Calculated properties

We ran r2SCAN+rVV10 on a TlCd₃O(OH)₄F₃(012̄) slab in P1 and found that its surface energy is 0.73 J/m². When the (01-11) surface of Hf2Nb2Mn6GaAl in P3m1 is calculated with r2SCAN, the surface energy is 2.29 J/m². We ran r2SCAN+U on a MnThO₃(110) slab in Pnma and found that its surface energy is 1.18 J/m². We ran r2SCAN+rVV10 on a Tl₂Sb₂SeS₃(101̄) slab in P1̄ (remark: perhaps lowered by a distortion) and found that its surface energy is 0.26 J/m².